First-principles data

DFT-r2SCAN run on BaCuN in P4₂/mmc finished: reflectance (450 nm) = 25 %, reflectance (550 nm) = 29 %, reflectance (633 nm) = 30 %, reflectance (650 nm) = 30 %